The (101) surface of CuHgCdInS4 [I-4] was studied in r2SCAN+rVV10, where its surface energy γ equals 0.57 J/m².

Within r2SCAN+rVV10, GeTe2Tl (1 0 1) [P-421m, #113] is found to have a surface energy γ of 0.16 J/m².

The (20-21) surface of Nb2IrAl3 [P63/mmc] was studied in DFT (PBEsol), where its surface energy γ equals 2.33 J/m².

Within r2SCAN meta-GGA, nickel fluoride (2 2 1) [Pbcn, #60] is found to have a surface energy γ of 0.81 J/m².

Within r2SCAN+rVV10, AlNaSb4 (1 0 2) [Pnma, #62] (remark: perhaps lowered by a distortion) is found to have a surface energy γ of 0.60 J/m².

Within r2SCAN+rVV10, AlAs4Ga7Sb4 (0 1 2) [P2, #3] is found to have a surface energy γ of 0.77 J/m².

Within r2SCAN+rVV10, the (211) surface of Zr5SnTe2 [I4/mcm] is found to have a surface energy γ of 1.38 J/m².

Within r2SCAN+rVV10, MgNiO3 (0001) [R-3, #148] (spin polarisation off) is found to have a surface energy γ of 1.21 J/m².

F5KNaNbO (2 1 0) [Pna21, #33] was studied in r2SCAN meta-GGA (remark: perhaps lowered by a distortion), where its surface energy γ equals 0.32 J/m².

Within r2SCAN+rVV10, AgGe2P3 (1 1 2) [Imm2, #44] is found to have a surface energy γ of 0.74 J/m².

The (001) surface of NaGe2Br5 [C2] was studied in r2SCAN+rVV10 (remark: perhaps lowered by a distortion), where its surface energy γ equals 0.15 J/m².

Dy2Ni2PbSb (1 1 0) [P-4m2, #115] (spin polarisation off) was studied in r2SCAN meta-GGA, where its surface energy γ equals 1.21 J/m².

Pt2Sc2SnTe (1 1 1) [I-42d, #122] was studied in r2SCAN meta-GGA (remark: may be polar), where its surface energy γ equals 1.36 J/m².

Within r2SCAN+rVV10, the (10-1) surface of (NO)(PF6) [Cm] is found to have a surface energy γ of 0.21 J/m².

Be4LiPd (2 1 1) [F-43m, #216] was studied in r2SCAN meta-GGA, where its surface energy γ equals 2.01 J/m².

The (201) surface of CsCdIBr2 [P4/mmm] was studied in r2SCAN meta-GGA (remark: perhaps lowered by a distortion), where its surface energy γ equals 0.13 J/m².